Simulation summary

crystal & space group & system & theory & computed band-gap energy [eV] \\
\hline
O₂Se & P4₂/mbc, #135 & -2.4% uniaxial strain along [100] & PBE0 & 5.70 \\
Al₄BaPbS₈ & P422, #89 & -3% biaxial strain in the (100) plane & hybrid DFT (HSE06) & 3.96 \\